We ran HSE on a substitutional copper impurity at the silicon site in α-quartz silicon(IV) oxide (P3221) (charge -1, spin 1, about C2 symmetry, nucleus: O with 1 Si at 1.59 Å and 1 Cu at 1.82 Å, 1.82 Å from the atom with the most spin, mean of 2 alike) and found that its ¹⁷O HFC principal value A_ii (lowest in magnitude) is -12.2 MHz, its ¹⁷O principal hyperfine coupling constant (middle by magnitude) is -18.4 MHz, its oxygen-17 hyperfine interaction tensor eigenvalue farthest from zero is -67.9 MHz and its core-polarization contribution to the ¹⁷O isotropic hyperfine coupling constant is 16.5 MHz.
When a missing aluminum atom in theta-aluminum(III) oxide (charge 0, spin 3/2, on the Al site with 4 O at a mean 1.77 Å, about C2 symmetry, nucleus: O with 4 Al at 1.81 to 2.03 Å, 2.63 Å from the atom with the most spin, mean of 4 alike) is calculated with HSE (remark: the ground state is unsure), the ¹⁷O HFC principal value A_ii (lowest in magnitude) is -0.34 MHz, the ¹⁷O principal hyperfine coupling constant (middle by magnitude) is -0.36 MHz, the oxygen-17 hyperfine interaction tensor eigenvalue farthest from zero is -5.78 MHz and the core-polarization contribution to the ¹⁷O isotropic hyperfine coupling constant is 1.37 MHz.
We ran HSE on an oxygen–vacancy defect pair (O_C–V_Si) in 3C-carborundum (3C polytype, charge -1, spin 1/2, about Cs symmetry, nucleus: O with 3 Si at 1.83 Å, part of the defect, 3.5 Å from the atom with the most spin) and found that its ¹⁷O HFC principal value A_ii (lowest in magnitude) is 2.19 MHz, its ¹⁷O principal hyperfine coupling constant (middle by magnitude) is 3.00 MHz, its oxygen-17 hyperfine interaction tensor eigenvalue farthest from zero is 3.18 MHz and its core-polarization contribution to the ¹⁷O isotropic hyperfine coupling constant is 0.14 MHz.
When a substitutional copper impurity at the gallium site in beta-gallium sesquioxide (charge 0, spin 1, on the Ga site with 6 O at a mean 2.00 Å, about Cs symmetry, nucleus: O with 2 Ga at 1.83 Å and 1 Cu at 1.94 Å, 1.94 Å from the atom with the most spin) is calculated with HSE, the ¹⁷O HFC principal value A_ii (lowest in magnitude) is -29.3 MHz, the ¹⁷O principal hyperfine coupling constant (middle by magnitude) is -29.6 MHz, the oxygen-17 hyperfine interaction tensor eigenvalue farthest from zero is -58.1 MHz and the core-polarization contribution to the ¹⁷O isotropic hyperfine coupling constant is 6.94 MHz.
We ran HSE on a substitutional ruthenium impurity at the hafnium site in monoclinic hafnium(IV) oxide (P21/c) (charge +1, spin 3/2, about C1 symmetry, nucleus: O with 1 Ru at 1.87 Å and 2 Hf at 2.13 to 2.20 Å, 1.87 Å from the atom with the most spin) and found that its ¹⁷O HFC principal value A_ii (lowest in magnitude) is 7.48 MHz, its ¹⁷O principal hyperfine coupling constant (middle by magnitude) is -9.46 MHz, its oxygen-17 hyperfine interaction tensor eigenvalue farthest from zero is -16.2 MHz and its core-polarization contribution to the ¹⁷O isotropic hyperfine coupling constant is 9.16 MHz.
When a substitutional iron impurity at the tin site in cassiterite (tin(IV) oxide) (charge 0, spin 2, about D2h symmetry, nucleus: O with 2 Sn at 2.03 to 2.04 Å and 1 Fe at 2.06 Å, 2.06 Å from the atom with the most spin, mean of 2 alike) is calculated with HSE, the ¹⁷O HFC principal value A_ii (lowest in magnitude) is -15.6 MHz, the ¹⁷O principal hyperfine coupling constant (middle by magnitude) is -17.8 MHz, the oxygen-17 hyperfine interaction tensor eigenvalue farthest from zero is -26.7 MHz and the core-polarization contribution to the ¹⁷O isotropic hyperfine coupling constant is 3.32 MHz.
We ran HSE on an aluminum–nitrogen defect pair (Al_Zn–N_O) in monoclinic indium gallium zinc oxide (InGaZnO4) (P2/m) (Ga and Zn ordered in rows, charge +1, spin 1/2, on the O site with 2 Ga and 2 Zn at a mean 2.03 Å, about Cs symmetry, nucleus: O with 2 Ga at 1.92 Å, 1 Zn at 2.03 Å and 1 Al at 2.22 Å, 2.79 Å from the atom with the most spin) and found that its ¹⁷O HFC principal value A_ii (lowest in magnitude) is -11.0 MHz, its ¹⁷O principal hyperfine coupling constant (middle by magnitude) is -11.0 MHz, its oxygen-17 hyperfine interaction tensor eigenvalue farthest from zero is -24.4 MHz and its core-polarization contribution to the ¹⁷O isotropic hyperfine coupling constant is 3.33 MHz.
We ran HSE on a missing zirconium atom in monoclinic hafnium zirconate (HfZrO4) (Pc) (polar orthorhombic phase, Hf and Zr in alternate (001) planes, charge -1, spin 1/2, about C1 symmetry, nucleus: O with 2 Hf at 2.15 to 2.22 Å and 2 Zr at 2.16 to 2.32 Å, 2.48 Å from the atom with the most spin) (remark: the state is in doubt) and found that its ¹⁷O HFC principal value A_ii (lowest in magnitude) is 3.05 MHz, its ¹⁷O principal hyperfine coupling constant (middle by magnitude) is 3.18 MHz, its oxygen-17 hyperfine interaction tensor eigenvalue farthest from zero is -8.65 MHz and its core-polarization contribution to the ¹⁷O isotropic hyperfine coupling constant is 2.90 MHz.
When an oxygen–oxygen defect pair (O_i–O_i) in bixbyite diindium trioxide (charge +1, spin 1/2, about C1 symmetry, nucleus: O with 1 O at 1.33 Å and 2 In at 2.23 to 2.28 Å, 1.33 Å from the atom with the most spin) is calculated with HSE, the ¹⁷O HFC principal value A_ii (lowest in magnitude) is 30.5 MHz, the ¹⁷O principal hyperfine coupling constant (middle by magnitude) is 34.8 MHz, the oxygen-17 hyperfine interaction tensor eigenvalue farthest from zero is -160 MHz and the core-polarization contribution to the ¹⁷O isotropic hyperfine coupling constant is 51.5 MHz.
We ran HSE on a nitrogen–hydrogen defect pair (N_O–H_i) in zircon-type hafnium(IV) silicate (charge +1, spin 1/2, about C1 symmetry, nucleus: O with 1 Si at 1.64 Å and 2 Hf at 2.14 to 2.29 Å, 2.64 Å from the atom with the most spin) (remark: this charge is never the stable one) and found that its ¹⁷O HFC principal value A_ii (lowest in magnitude) is -8.51 MHz, its ¹⁷O principal hyperfine coupling constant (middle by magnitude) is -8.77 MHz, its oxygen-17 hyperfine interaction tensor eigenvalue farthest from zero is -21.5 MHz and its core-polarization contribution to the ¹⁷O isotropic hyperfine coupling constant is 3.25 MHz.
When Mn on Zn's site in wurtzite ZnO (P63mc) (charge +2, spin 3/2, about Cs symmetry, nucleus: O with 1 Mn at 1.77 Å and 3 Zn at 2.13 to 2.15 Å, 1.77 Å from the atom with the most spin) is calculated with HSE, the ¹⁷O HFC principal value A_ii (lowest in magnitude) is -7.56 MHz, the ¹⁷O principal hyperfine coupling constant (middle by magnitude) is -12.2 MHz, the oxygen-17 hyperfine interaction tensor eigenvalue farthest from zero is 12.9 MHz and the core-polarization contribution to the ¹⁷O isotropic hyperfine coupling constant is -0.94 MHz.
When a missing yttrium atom in bixbyite yttrium sesquioxide (charge 0, spin 1/2, on the Y site with 6 O at a mean 2.28 Å, about C2 symmetry, nucleus: O with 4 Y at 2.29 to 2.31 Å, 2.87 Å from the atom with the most spin, mean of 2 alike) is calculated with HSE, the ¹⁷O HFC principal value A_ii (lowest in magnitude) is -0.15 MHz, the ¹⁷O principal hyperfine coupling constant (middle by magnitude) is -0.19 MHz, the oxygen-17 hyperfine interaction tensor eigenvalue farthest from zero is -9.49 MHz and the core-polarization contribution to the ¹⁷O isotropic hyperfine coupling constant is 2.45 MHz.
When an aluminum–vacancy defect pair (Al_Ti–V_O) in anatase titanium(IV) oxide (I41/amd) (charge +2, spin 1/2, about C1 symmetry, nucleus: O with 3 Ti at 2.05 to 2.23 Å, with the most spin) is calculated with HSE (remark: the defect's images may have set the spin's place), the ¹⁷O HFC principal value A_ii (lowest in magnitude) is 78.7 MHz, the ¹⁷O principal hyperfine coupling constant (middle by magnitude) is 79.0 MHz, the oxygen-17 hyperfine interaction tensor eigenvalue farthest from zero is -307 MHz and the core-polarization contribution to the ¹⁷O isotropic hyperfine coupling constant is 111 MHz.
We ran HSE on a substitutional antimony impurity at the silicon site in sinoite (disilicon dinitride oxide) (charge 0, spin 1/2, about C1 symmetry, nucleus: O with 1 Si at 1.64 Å and 1 Sb at 1.98 Å, 1.98 Å from the atom with the most spin) and found that its ¹⁷O HFC principal value A_ii (lowest in magnitude) is -76.7 MHz, its ¹⁷O principal hyperfine coupling constant (middle by magnitude) is -77.7 MHz, its oxygen-17 hyperfine interaction tensor eigenvalue farthest from zero is -191 MHz and its core-polarization contribution to the ¹⁷O isotropic hyperfine coupling constant is 30.5 MHz.